First-principles data

r2SCAN+SOC gives hexagonal Mo4Al3 in P6/mmm, hexagonal an E_f of -0.16 eV atom⁻¹.
PET-OMAD-S (machine-learned potential) gives In2AlNSb2 in I-4m2 an E_f of 0.14 eV atom⁻¹.